HSE06 on r2SCAN geometries gives an O atom (neighbours Ga at 1.85 Å (which has 4 O), Zn at 1.97 Å (4 O), Zn at 1.98 Å (4 O); 6.16 Å from the defect) at an O vacancy holding one H (charge 0; as H on metal; the missing O was bonded to 3 In and 1 Zn; nearest metals In at 2.1 Å, Zn at 2.3 Å, In at 2.5 Å, In at 2.8 Å and Ga at 3.0 Å) in amorphous InGaZnO4 (remark: a learned potential made the glass; this form is never the stable one in HSE06) an integrated s spin density within the atom's PAW sphere of 0.008 electrons and a p component of the local spin magnetization in the PAW sphere of 0.051 electrons. r2SCAN+rVV10 gives a (110) superlattice of perovskite SrTiO3 and CaHfO3 (1 and 1 cation planes in turn, stress-free, space group Ccc2) (remark: not checked against measurements) an average length of the bonds to titanium of 1.924 Å, a length of the shortest bond to any titanium atom of 1.798 Å, a Ti effective coordination number of 5, a maximum displacement d_max of Ti from its ideal site of 0.23 Å and a maximum displacement d_max of O from its ideal site of 0.48 Å. LAK on r2SCAN geometries gives magnesium-doped GaAs (F-43m) with a dopant concentration of 8.1×10²⁰ atoms/cm³ (3.7% of the gallium replaced) (neutral dopants in a periodic supercell, undoped r2SCAN lattice parameters, without SOC) (remark: not checked against measurements) a doped-to-undoped band velocity ratio at the Fermi surface, corrected for supercell band folding of 0.94, a Bloch character of the unfolded band at the Fermi energy of 93 %, a Mg character of the band at the Fermi surface of 0.9 % and a projection of the pristine host band onto the atom the dopant replaces, at the Fermi surface of 1.1 %. PBEsol ΔSCF on r2SCAN+rVV10 geometries predicts that a C atom (bonded to 3 H and N; one of 2 alike) of intact adsorbed 1,3-dimethylimidazol-2-ylidene on hydroxylated monoclinic HfO2(-111), with 2.3 terminal OH and 2.3 bridging OH per nm² (coverage 0.76 per nm²) (remark: its lab check passed, but had no case like this) has a C 1s binding energy (referenced to the vacuum level of the adsorbate-free surface, calibrated to one measured line) of 291.38 eV. r2SCAN-D4/SMD//B3LYP-D4 gives the aqueous-phase oxidation of the germanium–silicon bond in Ge(SiH3)(OH)2-SiH3 (a model cluster for SiGe) using H2O2 as the oxidant along with HF (3 more explicit waters, c(etchant) = 1 mol/L, etchant preassembled, oxidation in multiple steps) (remark: this method missed its lab check; the change with temperature is unreliable; ωB97M-V's barriers for Ge and SiGe are far above those from measured etch rates) a decadic logarithm of the Eyring–Polanyi rate per bond in s⁻¹ at 80 °C with the pre-formed etchant complex at 1 mol dm⁻³ of 3.7. r2SCAN+rVV10 gives a single Mg atom adsorbed on Mo(110) (remark: this method missed its lab check on barriers) a surface migration energy by the hopping mechanism, easiest direction of 0.196 eV. PBE0-D3(BJ) predicts that gaseous BH3(thf) (thf: tetrahydrofuran) has a magnitude of the dipole moment of 5.47 D, an energy of the highest occupied molecular orbital of -7.67 eV, a calculated H-L gap of 7.25 eV, a vibrational zero-point energy of 394.3 kJ/mol, a standard molar entropy at 298 K of 337 J/(mol K) and a wavenumber of the strongest IR-active mode in the harmonic approximation of 2502 cm⁻¹. PBEsol predicts that wurtzite AlN with La on 8.33% of the cation sites ((0001) film at +3% biaxial strain, one quasi-random Al44La4N48 cell) (remark: not checked against measurements) has a unit-cell edge length a of 3.282 Å and a c-axis length of 4.964 Å.